1. KSr4Ag2Si2Cl2F (space group R-3m): r2SCAN+rVV10 atomic volume 25.7 Å³ per atom
2. ZrPdBi intermetallic (space group F-43m): r2SCAN atomic volume 23.0 Å³ per atom